At the SevenNet-0 (machine-learned potential) level, WNb₃Hf₂N₆ [#38] shows a bulk modulus B of 296 GPa.
At the EAM (force field) level, AgPd [#11] (on the lattice of AuAg) shows a bulk modulus B of 89 GPa.
According to PET-OMat-S (machine-learned potential), Al₄NiCoRu₂ [#99] (on the lattice of Ru2PtNiAl4) has a bulk modulus B of 138 GPa.
According to EAM (force field), FeNi4Cu2 [C2/m] has a bulk modulus B of 143 GPa.
According to SevenNet-l3i5 (machine-learned potential), Zn₆Mg₂SeSTe₆ [#8] has a bulk modulus B of 45 GPa.
According to r2SCAN, RuNb₇ [#139] has a bulk modulus B of 194 GPa.
According to PET-OMat-S (machine-learned potential), Sn2C9Si5 [R3m] has a bulk modulus B of 153 GPa.
According to r2SCAN, AlCd₂ [#71] has a bulk modulus B of 52 GPa.
At the HSE12s level, CrRh2 [I4/mmm] shows a bulk modulus B of 280 GPa.
According to PBEsol, Al₂GaFe₃ [#123] has a bulk modulus B of 192 GPa.
According to rev-vdW-DF2, PtLaGe₂Si [#107] has a bulk modulus B of 100 GPa.
At the PET-OMat-S (machine-learned potential) level, CrTi₄N₅ [#166] shows a bulk modulus B of 256 GPa.